Q: What does PBEsol ΔSCF on r2SCAN+rVV10 geometries give for a surface Ta atom (bonded to 10 Ta, and to Hf of the adsorbate; 0.1 Å below the adsorbate-free surface's top heavy atom) beside the adsorbed product of the step Hf(NMe2)4 → Hf(NMe2)3* + NMe2* on adsorbate-free Ta(110) (adsorbed at an areal density of 0.81/nm²) (remark: its lab check passed, but had no case like this; the product may have lower forms)?
A: The Ta 4f7/2 binding energy (referenced to the Fermi level, calibrated to one measured line) is 21.70 eV and the Ta 4f7/2 CLS relative to the substrate component is 0.13 eV.

Q: What does PBEsol ΔSCF on r2SCAN+rVV10 geometries give for a Ta atom (in Cl3Ta; bonded to 3 Cl, and to 3 N of the surface) of the adsorbed product of the step N-TaCl4* + H → N-TaCl3* + HCl (earlier: TaCl5 binds at N-H and loses Cl as HCl) on θ-TaN(0001), with a full layer of NH in the places of the next N (adsorbed at an areal density of 1.12/nm²) (remark: its lab check passed, but had no case like this; an idealized termination; the program warned about the relaxation's electronic state; the slab is probably too thin, so it may be 0.4 eV off; its calibration, in a metal, may not carry over; the product may have lower forms; less sure for a transition metal in a compound)?
A: The Ta 4f7/2 binding energy (referenced to the Fermi level, calibrated to one measured line) is 24.08 eV.